Calculated properties

HfGeSi2O8 (I-4m2, no. 119) was studied in SevenNet-0 (machine-learned potential), where its ΔHf equals -2.52 eV per atom.
Rh4CoAl3 (P3m1, no. 156) was studied in PBE (remark: doubtful: it includes the strain energy of another functional's geometry), where its ΔHf equals -0.46 eV per atom.
Within PBE+D3(BJ), Sb4Se3Te3 (Cm) is found to have a ΔHf of -0.15 eV per atom.
Within LDA, InGaSeTe (P-6m2, no. 187) is found to have a ΔHf of -0.41 eV per atom.
Within AM05, Sr2ZrSnO6 (P4/mbm, no. 127) (remark: doubtful: it includes the strain energy of another functional's geometry) is found to have a ΔHf of -2.91 eV per atom.
B2 ZnGd was studied in SevenNet-0 (machine-learned potential), where its ΔHf equals -0.37 eV per atom.
KSrZrBiO6 (F-43m) was studied in PBEsol (remark: doubtful: it includes the strain energy of another functional's geometry), where its ΔHf equals -2.30 eV per atom.
Within PBEsol, MgZnO2 (R-3m, no. 166) is found to have a ΔHf of -2.06 eV per atom.
GePb3 (P-4m2, no. 115) was studied in AM05, where its ΔHf equals 0.30 eV per atom.
Within r2SCAN, HfZr3O8 (Amm2, no. 38) (remark: doubtful: it includes the strain energy of another functional's geometry) is found to have a ΔHf of -3.80 eV per atom.
Hg6PAs (P-6m2, no. 187) was studied in PET-MAD-S 1.6 (machine-learned potential) (remark: doubtful: it includes the strain energy of another functional's geometry), where its ΔHf equals 0.38 eV per atom.
Within SevenNet-l3i5 (machine-learned potential), AgCu3O2 (R-3m) (remark: doubtful: it relaxed to a cell whose proportions differ from the given one's by over 8%) is found to have a ΔHf of -0.37 eV per atom.
SrFe2P2O8 (R-3, no. 148) was studied in PBE+U, where its ΔHf equals -2.50 eV per atom.
cobalt monophosphide (P6_3/mmc, no. 194) was studied in LDA, where its ΔHf equals -0.68 eV per atom. Measurements on CoP (rhomb, Pnma) find a formation enthalpy of -125.5 kJ/mol (298 K).
Within r²SCAN+rVV10, Pt4Sn3Si3 (P-6m2, no. 187) (remark: doubtful: it includes the strain energy of another functional's geometry) is found to have a ΔHf of -0.39 eV per atom.
silicon dioxide (I4_1/amd, no. 141) was studied in PBEsol, where its ΔHf equals -2.72 eV per atom. Experiment gives SiO2 (alpha, P3121) a formation enthalpy of -910.94 kJ/mol, or -3.1471 eV/atom (298 K).